Calculations on K2CdTiO4 (space group I-4) (+1.12% shear strain between [001] and [110]) with DFT (r2SCAN) yield a CBM effective mass of 0.69 m_e.
With GLLB-SC, we obtain for the barium zirconium oxide BaZrO3 (space group P2_1/m, no. 11) a CBM effective mass of 0.60 m_e.